Simulation summary

DFT (r2SCAN) gives a (112) slab of HfPt₂ [I4/mmm] a work function of 4.48 eV. GW (G0W0@r²SCAN) predicts that BiHf7Zr8O32 [Cmm2] (start: r²SCAN) has a calculated band gap of 2.67 eV. DFT (r2SCAN) predicts that a (101) slab of ε-ZrH₂ [I4/mmm] (slab: large) has an adsorption energy of H by r2SCAN of -0.37 eV. r²SCAN+rVV10 predicts that LaSc₂AlN₄ [Cmcm] has an energy of formation of -1.86 eV per atom. revTPSS predicts that NbGeAs [P4/nmm] has a net moment of 0.00 μB per atom. DFT (r2SCAN) gives a (112̄1) slab of Ti₃N [P6₃22] a surface energy of 2.30 J/m². hybrid DFT (HSE06) predicts that YWO4 [P-1] has a calculated band gap of 2.13 eV. DFT (r2SCAN) predicts that CaSc₇In₈Te₁₆ [C2/m] has a volume of 30.9 Å³ per atom. r²SCAN+U gives a (101̄4) slab of Ni₂AlTaO₆ [R3] a surface energy of 1.22 J/m². DFT (r2SCAN) gives CdZnO2 [P3m1] a density of 6.26 g/cm³, an energy above competing phases of 92 meV/atom and a cohesive energy of 3.41 eV/atom. DFT (PBEsol) predicts that a (112̄) slab of Ti₂Ir₂PtZn [C2/m] has a work function of 4.64 eV. hybrid DFT (HSE06) gives ordered Mg₀.₂₅Cd₀.₅Zn₀.₂₅Te [I4̄] a calculated band gap of 2.14 eV.